At the HISS level, a Si dangling bond (backed by three O) near the interface of SiO2 on Si(001) (3.1 Å into the amorphous SiO2 from interface 1, total charge +1, reaction: Si-H + H on an anion → bare Si + H2) (remark: one path at one site in one model; the H2 is bound to the site; the same calculation in HSE06 missed its lab check) shows a forward energy barrier of 1.25 eV, an activation energy for the reverse reaction, Ea,r of 0.29 eV and a reaction energy, ΔE of 0.96 eV.

At the r2SCAN level, a near-interface Si dangling bond with three C neighbours in SiO2 on the polar 4H-SiC surfaces (0.8 Å into the 4H-SiC from interface 1, the Si face, (0001), of 4H-SiC against SiO2, total charge 0, reaction: Si-Cl + H2O → Si-OH + HCl) (remark: one path at one site in one model; an end point may not be fully relaxed; not checked against measurements) shows a forward energy barrier of 1.52 eV.